First-principles data

r2SCAN gives YCu3O6 (C2/c, #15) a ρ of 5.52 g/cm³ and an E_coh per atom of 4.71 eV per atom.